Computed values

| formula | symmetry | system | theory | lowest zone-centre optic mode frequency (negative when imaginary) [cm⁻¹] |
|---|---|---|---|---|
| InSbSe2Te | R3m | - | SevenNet-0+D3(BJ) (machine-learned potential) | 28.02 |
| 3R-MoS2 | R3m | -1.5% biaxial strain in the (0001) plane | SevenNet-l3i5+D3(BJ) (machine-learned potential) | 249.6 |
| α-zirconium | P6<sub>3</sub>/mmc | ε<sub>biax</sub> = +3% in the (10-10) plane | MACE-MPA-0 (machine-learned potential) | 64.94 |
| tetragonal MoCoSi<sub>4</sub> | P4/mmm | - | GGA-PBE | 180.4 |
| cubic Cu<sub>4</sub>SnP<sub>4</sub> | P-43m | - | PET-MAD-S 1.6 (machine-learned potential) | 56.81 |
| rhombohedral Cd<sub>3</sub>Hg<sub>2</sub>S<sub>3</sub>Se<sub>2</sub> | R3m | - | r²SCAN | 16.23 |
| NiO | P42/mmc | +1% uniaxial strain along [100] | r²SCAN | 223.9 |
| InGaS<sub>2</sub> | - | freestanding sheet, +2% equibiaxial in-plane strain | PET-MAD-S 1.6 (machine-learned potential) | 53.00 |